- Er4P3I [P63/mmc]: r2SCAN density 7.80 g/cm³, energy above competing phases 48 meV/atom, states at Fermi level 0.49 per eV per atom
- Ca3Al2O6 [R-3]: HSE06 computed least direct gap 4.97 eV
- Zr3ZnN [Cmcm]: LDA net moment 0.0 μB per atom
- AgZnGaS3 [Cm]: r2SCAN shear modulus 26 GPa, Young's modulus 70 GPa
- Na2SbBr5 [C2]: r2SCAN+rVV10 energy of formation -1.2 eV per atom
- CaIrO3-type MgGeO3, C interstitial: r2SCAN, against HSE06's band edges defect's donor level, below the conduction-band bottom 1.70 eV, defect's acceptor level, above the valence-band top 4.25 eV, defect's deepest level, from the nearer band edge 2.32 eV
- Bi4V2O11 [P21/c], Cr replacing Bi: the study of a defect (r2SCAN, against HSE06's band edges) defect's formation energy in mid-gap, under the growth that favours it 1.38 eV
- Be8Ge8BiAs3P12 [C2], light: sun, lifetime: 1, gap: HSE06, bands: semilocal: AMSET (on r2SCAN's bands) mobility of electrons in the cell 553.4 cm²/(V s), mobility of holes in the cell 639.2 cm²/(V s)